{"compound": "Cs3NaTe4", "space_group": "Immm", "method": "r²SCAN+D3(BJ)", "volume [Å³/atom]": 48.5}
{"compound": "tetragonal Cd4SnS5", "space_group": "I4/mmm, No. 139", "method": "MACE-MPA-0 (machine-learned potential)", "volume [Å³/atom]": 21.6}